Q: What does r²SCAN+rVV10 give for the reaction PH3(g) → PH2* + H* (dissociative adsorption) at the two atoms of one dimer (bare Si and bare Si) on hydrogen-passivated (2×1) reconstruction of the silicon (001) surface, outside the reaction site (2.36 nm² surface cell) (remark: not checked against measurements)?
A: The adsorption energy before reaction (negative if bound) is -1.09 eV and the reaction energy (from the separated reactants to the product) is -2.50 eV.

Task: estimate the HSE06-D3(BJ)//r²SCAN+rVV10 result for the etch step (*O)3Si(OH) + H2O(g) → (*O)2Si(OH)2 + *OH (H2O breaking the Si-O back bond) on noncrystalline SiO₂ with a mixed termination of Me3SiO (2.1 per nm²) and OH (2.1 per nm²) (four-coordinate Si site, Si-O = 1.60/1.61/1.62/1.65 Å in the initial state, 1.65 Å bond dissociates, 1.45 nm² periodic cell) (remark: not checked against measurements; one patch of a glass that a learned potential made; one site of one small amorphous model).
Answer: adsorption energy before reaction (negative if bound) -0.48 eV, reaction energy (from the separated reactants to the product) -0.04 eV and reaction energy (from the separated reactants to the product, at the best site found) -0.12 eV